Simulation summary

Formula; Symmetry; Method; Shear elastic modulus [GPa]; Young's modulus (Y) [GPa]
AgInGeS4; I-4; r²SCAN; 19; 48
tetragonal Ba3Y2O5Cl2; I4/mmm, No. 139; r²SCAN; 35; 90
orthorhombic SrNd2O4; Cmcm, No. 63; GGA-PBEsol; 41; 109
hexagonal MgHgO2; P6_3/mmc, No. 194; r²SCAN; 30; 82
orthorhombic Na2AgAs; Pnma, No. 62; r2SCAN+rVV10; 16; 41
monoclinic PrEr3S6; P2_1/m, No. 11; r²SCAN; 39; 100
Cr2RhPt2; I4/mmm; r²SCAN; 112; 285
orthorhombic Y4Ge3Si; Pmm2, No. 25; r²SCAN; 63; 152